DFT results

## NaGdSSe (space group R3m)
SevenNet-0 (machine-learned potential) results
mean atomic volume: 25.1 Å³ per atom